When LiNd₄AlO₈ in No. 65 is calculated with GW (G₀W₀@r²SCAN) (remark: 4f levels left out), the computed E_gap is 4.49 eV.

When Ba8Si2Te7 in P2/c is calculated with DFT-HSE06, the computed E_gap is 1.47 eV.

We ran DFT-HSE06 on Li₄In₆Se₁₁ in No. 5 and found that its computed E_gap is 2.06 eV.

When LiRhGeO₄ in No. 91 is calculated with DFT-HSE06, the computed E_gap is 4.05 eV.